Crystal; Space group; Method; Result
BiSb3Te3S3; Cm; r2SCAN+rVV10; "shortest Sb–S distance 2.55 angstrom; shortest Bi–S distance 2.83 angstrom; shortest Sb–Te distance 2.88 angstrom"
C26H20CoN10S2; C2/m; r2SCAN+rVV10; electron effective mass along the a axis 7.2 m_0
Rb2NpF8; I4/mmm, no. 139; r2SCAN+U; "F 2p orbital occupancy per atom 5.4; occupied F 2p band centre relative to the VBM -2.23 eV"
Mg14NiAlO16; Pmmm, no. 47; r2SCAN+U; "formation energy relative to the convex hull 69 meV/atom; mass per unit volume 3.82 g/cm^3"
Pb2CdUO6; P2_1/c, no. 14; r²SCAN; "shear modulus G 33.2 GPa; Young's modulus 84.5 GPa; Poisson's ratio 0.27; mass per unit volume 9.28 g/cm^3; bulk modulus under hydrostatic loading 58.7 GPa; universal anisotropy index (5G_V/GR + KV/KR − 6) 0.41"
Lu3B5O12; Pmna; r²SCAN; formation energy -3.15 eV atom⁻¹
Y2Au4AlSi3; P-4m2; r²SCAN; "reflectivity at 450 nm 50 %; reflectivity at 550 nm 49 %; reflectivity at 633 nm 50 %; reflectivity at 650 nm 49 %"
LaMgGa; P-62m, no. 189; r²SCAN; "La 5d orbital occupancy per atom 2.3; band center ε_5d − EF of occupied La states -1.79 eV; La 4f orbital occupancy per atom 0.1; band center ε_4f − EF of occupied La states -1.11 eV; Ga 4s orbital occupancy per atom 1.3; band center ε_4s − EF of occupied Ga states -6.12 eV"
LaPdIn; Pnma; r²SCAN; "ε1 at 633 nm -1.3; Im(ε) at 633 nm 19"
BiAuO2; P6_3/mmc, no. 194; r2SCAN shifted to the HSE06 gap+SOC; "n∞ 2.54; ε_inf 6.47; optical constant n at 589 nm 2.81; birefringence in the long-wavelength limit 0.176; birefringence at a wavelength of 589 nm 0.273; direct absorption edge (α = 1 μm⁻¹) 2.25 eV"
Pd3IrSe8; R-3m, no. 166; r2SCAN+rVV10; "volume-specific absorption cross-section σ_abs/V of a small sphere in H₂O (400–700 nm) 17 μm²/μm³; volume-specific absorption cross-section σ_abs/V of a small sphere in H₂O (700–1350 nm) 5.3 μm²/μm³"
pyrochlore Tb2Sn2O7; -; r²SCAN; "stiffness coefficient c11 335 GPa; stiffness coefficient c12 116 GPa; stiffness coefficient c44 98.8 GPa"